Formula  Space group  System  Method  Remark  Result  experiment
(010)-oriented Ag1 Cs2 S4 V1 surface  Fddd  film 13.9 angstroms in thickness  HISS  -  VBM depth below vacuum 5.26 eV  -
Al4 Ru5 W1  P4/mmm  -  MACE-MPA-0 (machine-learned potential)  -  min. optical phonon freq. at Γ (imag. as negative) 70.30 cm⁻¹  -
O8 Si1 Sn6  I4̄m2  -  r2SCAN  -  cell parameter a 7.326 Å; c-axis length 10.36 Å  -
(101̄0)-oriented Cu4 Pd7 Ti1 surface  P3̄m1  film 11.1 angstroms in thickness  MACE-MPA-0 (machine-learned potential)  doubtful: the cell's symmetry or starting geometry may have kept it from a lower structure  γ_surf 1.49 J/m2  -
(112̄0)-oriented trigonal K₂SiH₆ surface  -  film 5.3 angstroms in thickness  HSE06  -  VBM depth below vacuum 4.05 eV  -
(110)-oriented Hf1 Mo1 Si4 surface  P4/mmm  film 9.1 angstroms in thickness  HSE06  -  density of states within about 0.2 eV of the Fermi energy 0.336 states/eV per atom  -
S1 Se9 Sn3 Ti2  P1  bismuth dopant on a selenium site (site 6 of 9), sublattice concentration 1/18  rVV10  -  substitution energy -0.10 eV  -
Al3 Cu1 Ge2 Mg3  P6̄2m  -  PBEsol+D3(BJ)  -  volume per atom 16.5 Å3/atom  -
F1 Fe1 Na1 O4 S1  P1̄  -  r²SCAN+rVV10  -  maximum local spin moment 3.478 μB  -
Co3 Ge2 Ni1 Si2 Ti2  C2  -  PBEsol  -  E_form -0.53 eV per atom  -
HfZr2TiO8  Imm2  -  HSE06  -  calculated bandgap energy 4.14 eV  -
Ga2 Ge1 Rh2  C2/m  -  r2SCAN  -  volume per atom 15.5 Å3/atom  -
Al1 Nb6 Pt1  Pm3̄  gallium dopant on an aluminum site, sublattice concentration 1/4  r2SCAN  -  density of states within about 0.4 eV of the Fermi energy 1.132 states/eV per atom  -
BaSiS3  C2/m  -  mBJ  -  median optical excitation energy 7.780 eV  -
In4 O9 P1 Zn4  Cm  closely spaced impurity pair  r2SCAN  doubtful  pair interaction energy (negative = attractive) -1.153 eV  -
(100)-oriented As1 Cd4 I1 Se2 surface  I4̄2m  film 15.6 angstroms in thickness  PBEsol  -  VBM depth below vacuum 5.02 eV  -
8H-SiC  -  -  LC-ωPBE  -  calculated largest spacing between adjacent energy levels near the Fermi level 7.596 eV; calculated energy of the lowest unoccupied state relative to the highest occupied state 7.596 eV  band gap = 2.86 eV (8H, indirect, exciton gap)
Ga3 Ge1 Pd2 Y3  P6̄2m  -  PET-OMat-S (machine-learned potential)  without LO-TO splitting  highest optical phonon frequency at Γ 185 cm⁻¹  -
LuCu2Si2  I4/mmm  neutral Si vacancy, 25-atom cell  r2SCAN  -  average outward displacement of the defect's nearest neighbors -0.107 Å; maximum displacement of a host atom from its unrelaxed position 0.221 Å  -
ordered Ba₀.₅Ca₀.₅SrZnBi₂  Cm  -  PET-OMat-S+D3(BJ) (machine-learned potential)  -  Hill shear modulus 15.61 GPa; E_Hill 40.03 GPa; max. Γ phonon freq. (computed cell) 165.5 cm⁻¹; energy relative to the composition-weighted average of BaSrZnBi₂ and CaSrZnBi₂ in their Cmc21 forms 0.897 meV atom⁻¹; Hill-averaged Poisson ratio 0.282; longitudinal sound velocity v_l (polycrystalline) 2.775 km/s  -
Pb4Cd2Sn2AsTe7  P1  close pair  PBEsol  -  calculated energy of the lowest unoccupied state relative to the highest occupied state 0.000 eV  -
Cr4 V3  R3m  -  r²SCAN+rVV10  -  density of states within about 0.2 eV of the Fermi energy 0.695 states/eV per atom  -
(101̄0)-oriented Pt2 Rh7 surface  P3̄1m  film 8.1 angstroms in thickness  mBEEF  -  electron work function 4.83 eV  -
Al1 Fe1 Mg1 O4  Imma  -  HSE06  not the ground state  calculated bandgap energy 3.96 eV  -
Sn4Ge9Si3  P1  P substituting for Ge (site 7 of 9), 1 in 18  r2SCAN  -  cell parameter a 4.117 Å; length of lattice vector b 7.200 Å; c-axis length 14.10 Å; average of the 4 shortest interatomic distances from the doping site 2.508 Å; relative change in volume per atom -0.058 %  -
Cr6MnFe  P4/mmm  -  PBEsol+DMFT  -  long-time d-shell moment in the paramagnet (maximum over sites) 1.690 μB; largest instantaneous d-shell magnetic moment 2.450 μB  -
Al3 P1 Sb2  P3m1  neutral aluminum vacancy defect (site 3 of 6), 36-atom host supercell  r2SCAN  doubtful  net spin magnetisation per cell 0.979 μB  -
Ag8 Cu1  R3̄  -  LDA  doubtful: it includes the strain energy of another functional's geometry  E_form 0.06 eV per atom  -
Cd1 Ga1 Pt2  Fmmm  -  PBEsol  -  volume per atom 15.6 Å3/atom  -
La2IrPt3Ga4  C222  Zn substituting for Ga (site 2 of 3), 1 in 12  r²SCAN+SOC  -  substitution energy 0.48 eV  -
Au9 Sn2 W1  R3  widely separated impurity pair  PET-OMAD-S (machine-learned potential)  -  pair interaction energy (negative = attractive) -0.543 eV  -
(101̄0)-oriented Al2 Ga3 In1 N6 surface  P31m  film 14.5 angstroms in thickness  N12-SX  -  calculated bandgap energy 3.34 eV  -